Simulation summary

Task: estimate the transition-state theory on r2SCAN+rVV10 result for p-toluidine adsorbed on bare TiN(100) (1.16 nm² cell) (remark: not checked against measurements).
Answer: Arrhenius activation energy of molecular desorption (250 °C) 1.43 eV, log10 of the prefactor of molecular desorption in s⁻¹ (250 °C) 18.4, log10 of the rate constant of molecular desorption in s⁻¹ (150 °C) 1.4, log10 of the rate constant of molecular desorption in s⁻¹ (250 °C) 4.6, log10 of the rate constant of molecular desorption in s⁻¹ (350 °C) 6.8 and log10 of the rate constant of molecular desorption in s⁻¹ (450 °C) 8.4

Task: estimate the transition-state theory on optB88-vdW//r2SCAN+rVV10 result for GeCl4 adsorbed on amorphous SiO2 after drying, with exposed, strained Si and a free OH coverage of 1.4 per nm² (1.45 nm² cell) (remark: not checked against measurements; one patch of a glass that a learned potential made; the slab has a lower form).
Answer: Arrhenius activation energy of molecular desorption (250 °C) 0.63 eV, log10 of the rate constant of molecular desorption in s⁻¹ (150 °C) 8.5, log10 of the rate constant of molecular desorption in s⁻¹ (250 °C) 9.9, log10 of the rate constant of molecular desorption in s⁻¹ (350 °C) 10.9 and log10 of the rate constant of molecular desorption in s⁻¹ (450 °C) 11.6